Calculated properties

LaCu2PuO2Se2 (P4mm, No. 99) by DFT (r2SCAN) -> electrons per atom (filled shells, La 5d) 1.3, band centre from the valence band top (filled shells, La 5d) -4.88 eV, electrons per atom (filled shells, La 4f) 0.2, band centre from the valence band top (filled shells, La 4f) -3.78 eV, electrons per atom (filled shells, Cu 3d) 9.8, band centre from the valence band top (filled shells, Cu 3d) -2.84 eV
rhombohedral germanium telluride, interstitial germanium by hybrid DFT (HSE06) -> transition level above valence band (+2/0) 0.23 eV, transition level below conduction band (+2/0) 0.50 eV, transition level above valence band (0/-1) 0.57 eV, transition level below conduction band (0/-1) 0.15 eV
Ru2TaSi (I4/mmm) by DFT (r2SCAN) -> highest plasma frequency 6.85 eV
ordered K0.5Na1.5CuAs (Pm, No. 6) by r2SCAN shifted to the HSE06 gap -> direct absorption at 589 nm 23 per μm
calcium iridate (R-3c, No. 167) by DFT (r2SCAN) -> sizes of spin moments (with spin-orbit coupling, Ir) 0.25 μB
IrPdPt (C2/m, No. 12), 193Ir Mössbauer spectroscopy by DFT (r2SCAN) -> quadrupole splitting (Ir) -0.37 mm/s, field gradient Vzz (Ir) -2.29 ×10²¹ V/m², field gradient's asymmetry (Ir) 0.55
Cs2BeCrSe4 (Fddd) by r2SCAN + SOC -> orbital moments (spins along b, Se) 0.003 μB, orbital moments (spins along c, Se) 0.002 μB
alpha-quartz GeO2 (P3121), Y on Ge's site next to Y on Ge's site by DFT (r2SCAN) -> metastable transition level above valence band (0/-1) 2.29 eV
K3AuPb4 (Pmmn), 197Au Mössbauer spectrum by DFT (r2SCAN) -> quadrupole splitting (Au) -4.07 mm/s, field gradient Vzz (Au) -38.2 ×10²¹ V/m², field gradient's asymmetry (Au) 0.16
ordered Ba1.5Sr0.5Ge (Ibam, No. 72), n-type conduction by r2SCAN + SOC (remark: The undoped crystal's own electrons and holes change the coefficient by 10 μV/K or more up to 10¹⁸ per cm³ at 300 K, up to 10¹⁹ at 600 K and up to 10²⁰ at 900 K, and the second set's often at heavier doping and lower temperature too. Those values hang on the gap, and on giving electrons and holes the same relaxation time. r2SCAN usually makes a gap too narrow. HSE06 gives these bands a gap of 0.24 eV) -> Seebeck coefficient at 600 K (doping 1e+21 per cm³) -79 μV/K
monoclinic Ba2BiTaO6, bismuth-on-barium antisite, optimal growth conditions for forming the defect by r2SCAN with HSE06 band edges (remark: further charges may be stable; The perfect crystal gains by a distortion that a defect or a carrier set off in another calculation, so it is probably unstable at 0 K, and these numbers are for the undistorted form) -> formation energy with Fermi level at valence band top (charge +1) -0.23 eV
copper(III) fluoride (P6_322, No. 182) by DFT (r2SCAN) -> rms displacement along one axis at 298 K (Cu) 0.065 Å, rms displacement along one axis at 298 K (F) 0.089 Å
BaMgO2 (Cmcm, No. 63), magnesium vacancy, optimal growth conditions for forming the defect by r2SCAN with HSE06 band edges -> formation energy with Fermi level at valence band top (charge +4) 1.91 eV
Y2NiAu (Amm2, No. 38) by DFT (r2SCAN) -> field gradient Vzz (Au) -23.6 ×10²¹ V/m², field gradient's asymmetry (Au) 0.61
tantalum oxynitride (C2/m, No. 12), interstitial oxygen by r2SCAN with HSE06 band edges -> zero phonon line (hole capture at charge +1) 1.74 eV
film of Ag3In on gallium nitride (000-1) by r2SCAN with HSE06 band edges (remark: this method failed its lab check) -> electron barrier 1.61 eV, hole barrier 1.54 eV